Q: What does r2SCAN give for Nb4VGe (Amm2)?
A: The mean separation ⟨d⟩ between niobium and its 8 closest neighbors is 2.800 angstrom.

Q: What does r2SCAN give for Ta3NbRu6 (Amm2)?
A: The mean separation ⟨d⟩ between niobium and its 8 closest neighbors is 2.684 angstrom.

Task: estimate the r2SCAN result for W2NbMo intermetallic (P-1, No. 2).
Answer: mean separation ⟨d⟩ between niobium and its 8 closest neighbors 2.771 angstrom

Task: estimate the r2SCAN result for the niobium vanadium germanide NbV4Ge (Cmmm, No. 65).
Answer: mean separation ⟨d⟩ between niobium and its 8 closest neighbors 2.653 angstrom

Task: estimate the PBEsol result for TaNb5V4 intermetallic (Amm2, No. 38).
Answer: mean separation ⟨d⟩ between niobium and its 8 closest neighbors 2.749 angstrom

Q: What does r2SCAN give for TaNbMo8 intermetallic (Cmmm, No. 65)?
A: The mean separation ⟨d⟩ between niobium and its 8 closest neighbors is 2.787 angstrom.

Task: estimate the PBEsol result for Ta8ZrNb3 intermetallic (C2/m, No. 12).
Answer: mean separation ⟨d⟩ between niobium and its 8 closest neighbors 2.855 angstrom and mean separation ⟨d⟩ between zirconium and its 8 closest neighbors 2.901 angstrom

Q: What does r2SCAN give for Hf6Nb2CrIn3 intermetallic (Cmmm, No. 65)?
A: The mean separation ⟨d⟩ between niobium and its 8 closest neighbors is 2.903 angstrom.

Task: estimate the r2SCAN result for Nb4VZn intermetallic (Amm2, No. 38).
Answer: mean separation ⟨d⟩ between niobium and its 8 closest neighbors 2.791 angstrom

Q: What does r2SCAN give for Nb2V3Cr intermetallic (Cmmm, No. 65)?
A: The mean separation ⟨d⟩ between niobium and its 8 closest neighbors is 2.688 angstrom.